Simulation summary

Formula, System, Theory, Remark, Result
otherwise H-terminated Si(110), "band of the bend of SiH bonded to three Si (4 modes per cell) at the reacting site after the step SiH3CH3(g) → SiH2CH3* + H* (at two bonded surface atoms (bare Si and bare Si)), simulation cell of 1.3 nm²", PBEsol, not checked against measurements; the product may have lower forms, I_IR per cell (E ⊥ surface) 2.4 km/mol
(101) surface of α-cristobalite SiO2 with 4.9 Q³ silanols/nm², "band of the Al-O stretch of O bonded to two Al and C (mixed with the rock of CH3 bonded to C; skeletal bend at Al bonded to C and three O; one mode per cell) at the reacting site after the step O-SiMe3* + [AlMe2(OiPr)]2 → O-Al2Me3(OiPr)2* + SiMe4 (earlier: SiMe3(NMe2) binds at O-H and loses NMe2 as HNMe2), simulation cell of 1.6 nm²", PBEsol, "not checked against measurements; the product may have lower forms; rough, from few k-points", in-plane IR intensity per cell (x + y) 26 km/mol